First-principles data

- Gd1 Li3 Nb20 O32 [P1, triclinic]: r²SCAN density 5.74 g/cm^3, E_hull (compound itself excluded from the hull) 108 meV/atom, cohesive energy (E_coh) 6.60 eV/atom
- Ge2 Mn7 Rb1 [Cmcm, orthorhombic]: r²SCAN density 4.97 g/cm^3, cohesive energy (E_coh) 3.17 eV/atom, density of states at the Fermi energy 0.448 per eV per atom
- Ga2 Ge2 O7 [P2/m, monoclinic]: r²SCAN density 5.93 g/cm^3, E_hull (compound itself excluded from the hull) 12 meV/atom, cohesive energy (E_coh) 4.96 eV/atom
- O1 Sr8 [Fm3̄m, cubic]: r²SCAN density 2.82 g/cm^3, cohesive energy (E_coh) 2.46 eV/atom, density of states at the Fermi energy 0.59 per eV per atom
- Hf4V2O [Fd-3m]: r²SCAN density 11.68 g/cm^3, E_hull (compound itself excluded from the hull) 67 meV/atom, cohesive energy (E_coh) 6.16 eV/atom, density of states at the Fermi energy 0.84 per eV per atom
- Heusler Pd₂MnAl: r²SCAN density 8.41 g/cm^3, E_hull (compound itself excluded from the hull) 17 meV/atom, cohesive energy (E_coh) 4.47 eV/atom, density of states at the Fermi energy 0.41 per eV per atom
- Al3 Co2 Ga1 Ru2 [P4/nmm, tetragonal]: r²SCAN density 7.89 g/cm^3, E_hull (compound itself excluded from the hull) 15 meV/atom, cohesive energy (E_coh) 5.01 eV/atom, density of states at the Fermi energy 0.30 per eV per atom
- PtRhTe3 [P63mc]: r2SCAN+rVV10 density 9.90 g/cm^3, E_hull (compound itself excluded from the hull) 81 meV/atom, cohesive energy (E_coh) 4.25 eV/atom, density of states at the Fermi energy 0.42 per eV per atom
- H4 K2 Zn1 [Pnma, orthorhombic]: r²SCAN density 2.16 g/cm^3, E_hull (compound itself excluded from the hull) -51 meV/atom, cohesive energy (E_coh) 2.11 eV/atom
- Ni18 Pd3 Ta7 [P2₁/m, monoclinic]: r²SCAN density 12.51 g/cm^3, E_hull (compound itself excluded from the hull) 35 meV/atom, cohesive energy (E_coh) 5.75 eV/atom, density of states at the Fermi energy 0.35 per eV per atom
- ordered ZnTe₀.₅S₀.₅ [I4̄2d, tetragonal]: r²SCAN density 5.09 g/cm^3, E_hull (compound itself excluded from the hull) 39 meV/atom, cohesive energy (E_coh) 2.78 eV/atom
- ordered In₁.₅Ga₀.₅O₃ [Pna2₁, orthorhombic]: r²SCAN density 6.66 g/cm^3, E_hull (compound itself excluded from the hull) 41 meV/atom, cohesive energy (E_coh) 4.58 eV/atom
- B1 C5 Cu6 N2 [P3m1, trigonal]: r2SCAN+rVV10 density 6.55 g/cm^3, E_hull (compound itself excluded from the hull) 214 meV/atom, cohesive energy (E_coh) 5.65 eV/atom, density of states at the Fermi energy 0.17 per eV per atom
- Ag2 Cs1 S2 Se2 V1 [P2, monoclinic]: r²SCAN density 4.05 g/cm^3, E_hull (compound itself excluded from the hull) 11 meV/atom, cohesive energy (E_coh) 3.54 eV/atom
- Al4 Cu2 Li4 Se16 Zn7 [I4̄2m, tetragonal]: r²SCAN density 4.53 g/cm^3, E_hull (compound itself excluded from the hull) 72 meV/atom, cohesive energy (E_coh) 3.32 eV/atom
- K1 La1 O4 Si1 [Pnma, orthorhombic]: r²SCAN density 4.62 g/cm^3, E_hull (compound itself excluded from the hull) -32 meV/atom, cohesive energy (E_coh) 6.15 eV/atom
- bunsenite (NiO): r2SCAN+rVV10 density 6.94 g/cm^3, cohesive energy (E_coh) 5.09 eV/atom; vs measured: density = 6.809 g/cm³ (bunsenite, X-ray density), cohesive energy = 4.7237 eV per atom (cubic, 0 K)
- Al1 Be2 Ir1 [F4̄3m, cubic]: r²SCAN density 8.58 g/cm^3, cohesive energy (E_coh) 4.93 eV/atom, density of states at the Fermi energy 0.325 per eV per atom
- Ge8 Ir8 K3 Na1 Zn4 [P4mm, tetragonal]: r2SCAN+rVV10 density 8.56 g/cm^3, E_hull (compound itself excluded from the hull) 30 meV/atom, cohesive energy (E_coh) 4.63 eV/atom, density of states at the Fermi energy 0.28 per eV per atom
- As2 Se1 Zn4 [I4̄2d, tetragonal]: r2SCAN+rVV10 density 4.71 g/cm^3, E_hull (compound itself excluded from the hull) 120 meV/atom, cohesive energy (E_coh) 2.47 eV/atom
- H21 Li21 Pd16 [Pmmm, orthorhombic]: r²SCAN density 5.01 g/cm^3, E_hull (compound itself excluded from the hull) 39 meV/atom, cohesive energy (E_coh) 2.94 eV/atom, density of states at the Fermi energy 0.14 per eV per atom
- Cs3 Ge1 Te3 [C2/c, monoclinic]: r2SCAN+rVV10 density 4.65 g/cm^3, E_hull (compound itself excluded from the hull) -66 meV/atom, cohesive energy (E_coh) 3.00 eV/atom
- Cu7 Hf1 N16 Ta7 Tc1 [C2/m, monoclinic]: r²SCAN density 9.12 g/cm^3, E_hull (compound itself excluded from the hull) 201 meV/atom, cohesive energy (E_coh) 6.05 eV/atom
- Na3 O4 Sb1 [P2/c, monoclinic]: r²SCAN density 4.36 g/cm^3, E_hull (compound itself excluded from the hull) -95 meV/atom, cohesive energy (E_coh) 3.97 eV/atom
- Ba2 Ga1 O3 Sc1 Sn1 [P4/nmm, tetragonal]: r²SCAN density 5.80 g/cm^3, cohesive energy (E_coh) 5.27 eV/atom, density of states at the Fermi energy 0.058 per eV per atom
- Al2 F6 Hg1 [Fd3̄m, cubic]: r2SCAN+rVV10 density 5.32 g/cm^3, E_hull (compound itself excluded from the hull) 83 meV/atom, cohesive energy (E_coh) 4.90 eV/atom
- Au2 Mo1 Nb2 [I4/mmm, tetragonal]: optB86b-vdW density 13.16 g/cm^3, E_hull (compound itself excluded from the hull) -15 meV/atom, density of states at the Fermi energy 0.56 per eV per atom
- B2 O4 Sr1 [Pbcn, orthorhombic]: r²SCAN density 3.35 g/cm^3, E_hull (compound itself excluded from the hull) 7 meV/atom, cohesive energy (E_coh) 6.56 eV/atom
- Al1 As1 B1 Bi1 O6 [P2₁, monoclinic]: r²SCAN density 4.87 g/cm^3, E_hull (compound itself excluded from the hull) 44 meV/atom, cohesive energy (E_coh) 5.31 eV/atom
- Ti2CuAuSi2 [P-4m2]: r²SCAN density 7.65 g/cm^3, E_hull (compound itself excluded from the hull) 71 meV/atom, cohesive energy (E_coh) 4.81 eV/atom, density of states at the Fermi energy 0.43 per eV per atom
- Pb2 Rh3 Sc2 [I4/mmm, tetragonal]: r²SCAN density 9.85 g/cm^3, cohesive energy (E_coh) 4.92 eV/atom, density of states at the Fermi energy 0.34 per eV per atom
- HfNiGe [F-43m]: r2SCAN+rVV10 density 10.59 g/cm^3, E_hull (compound itself excluded from the hull) -94 meV/atom, cohesive energy (E_coh) 6.06 eV/atom